DFT results

Task: estimate the MS2 result for antiperovskite Sc3AlC (Pm-3m, cubic).
Answer: density of states within about 0.2 eV of the Fermi level 0.134 states/eV per atom

Task: estimate the SCAN+rVV10 result for TaPtS3Se (P3m1, trigonal).
Answer: density of states within about 0.2 eV of the Fermi level 0.627 states/eV per atom

Task: estimate the LAK result for ZrAuZn2 (P4/mmm, tetragonal).
Answer: density of states within about 0.2 eV of the Fermi level 0.754 states/eV per atom and mean Fermi velocity 4.845 10⁵ m/s

Task: estimate the r2SCAN+rVV10 result for CuAu2Zn (I-4m2, tetragonal).
Answer: density of states within about 0.2 eV of the Fermi level 0.279 states/eV per atom and mean Fermi velocity 11.91 10⁵ m/s

Task: estimate the r2SCAN+D3(BJ) result for Hf2V3Pt (R-3m, rhombohedral).
Answer: density of states within about 0.2 eV of the Fermi level 0.763 states/eV per atom

Q: What does SCAN give for NbW2Mo2C5 (P3m1, trigonal)?
A: The density of states within about 0.2 eV of the Fermi level is 0.274 states/eV per atom.

Q: What does optPBE-vdW give for CaTiAu2Ge (I-4m2, tetragonal)?
A: The density of states within about 0.2 eV of the Fermi level is 0.624 states/eV per atom.

Q: What does HSE06 give for NiPd2Zn (Fm-3m, cubic)?
A: The density of states within about 0.2 eV of the Fermi level is 0.563 states/eV per atom, the spin polarisation near the Fermi level is -79.27 %, the elastic constant C11 is 141.4 GPa, the elastic constant C12 is 191.1 GPa, the elastic constant C44 is 41.10 GPa and the largest spin moment on one atom is 1.074 μB.